the second transition state in the aqueous cleavage of the Si-H bond of SiH(GeH3)2-H (a cluster model of SiGe) by F⁻ with NH4⁺, 3 further explicit waters, etchant at 1 mol/L, its parts already together, associative path; at this point: Si-H breaks and H transfer | ωB97M-V/SMD//B3LYP-D4 | WBI of the Si–H bond to the leaving group 0.25 | partial charge on the central Si from IAO population analysis 0.68 e | IAO partial charge of the leaving hydrogen atom -0.23 e